At the LDA level, TaSbO5 (I4mm) shows a computed bandgap of 1.8 eV.
At the revPBE level, Co2Ru2SiGe (P-6m2) (pressure: 4 GPa) shows a computed bandgap of 0.0 eV.
According to mBJ, CuCrO2 (C2/m) (biaxially strained by +1% in the (001) plane) has a computed bandgap of 1.9 eV. When unstrained CuCrO2 (R-3m) is measured, the band gap is 3.2 eV.
At the r2SCAN level, Na2MgSn (P6_3/mmc) shows a computed bandgap of 0.2 eV.
According to PBE, NiCuSn2 (P-3m1) has a computed bandgap of 0.0 eV.
At the HSE06@PBE level, YLaAl2O6 (R3) shows a computed bandgap of 5.8 eV.
According to PBEsol, ordered Ta0.5Nb0.5C (R-3m) has a computed bandgap of 0.0 eV.
According to r2SCAN, KScHf2O6 (Amm2) (pressure: 10 GPa) has a computed bandgap of 4.0 eV.